DFT results

1. ZnGa2SnN4 (Pmm2), neutral N interstitial, 32-atom cell: HSE06 theoretical widest DOS gap near the Fermi level EF 0.604 eV, theoretical E_LUMO − E_HOMO 0.406 eV, total magnetization of the cell 1 μ_B, max. atomic spin moment ms 0.229 μ_B
2. SrBi2O4 (C2/m), P substituting for O (site 2 of 4), 1 in 16: LDA (remark: doubtful: it includes the strain energy of another functional's geometry) substitution energy 5.33 eV
3. CsO3RbSn2 (R-3m), substitutional phosphorus on the oxygen site (P_{O}), substituted fraction x = 1/12: HSE06 (remark: doubtful) total magnetization of the cell 1 μ_B
4. BaCuGa2Pd (P4/nmm), (110)-oriented surface, 6.5 Å thin film: r2SCAN electron work function 3.04 eV
5. Al5AsP3Sb (Cm): HSE06 theoretical band gap 1.28 eV
6. CGeSi (Cm), neutral missing carbon atom (V_{C}) (site 1 of 2), 36-atom supercell, elemental reference states: PBEsol formation energy E_f -0.48 eV
7. La2CuO4 (Cmce), Bi substituting for Cu, 1 in 4: HISS average DOS within approximately ±0.4 eV of the Fermi level 0.115 states/eV per atom
8. Ti3Ta (Imm2), (100) surface, 5.6 Å film: rev-vdW-DF2 electron work function 3.47 eV